Simulation summary

Task: estimate the PBEsol on HSE06 geometries result for Ti-site Mg next to an O monovacancy in rutile titanium dioxide in P4_2/mnm, no. 136 (charge +1, spin 1/2, about C1 symmetry, nucleus: Ti with 6 O at 1.86 to 2.04 Å, 4.51 Å from the atom with the most spin) (remark: this charge is never the stable one).
Answer: isotropic part of the ⁴⁷Ti hyperfine tensor -0.18 MHz, dipolar hyperfine constant T for ⁴⁷Ti (A∥ = a_iso + 2T) -0.10 MHz, ⁴⁷Ti quadrupolar coupling constant -20.5 MHz and N↑ − N↓ in the atom's Voronoi cell 0.000 electrons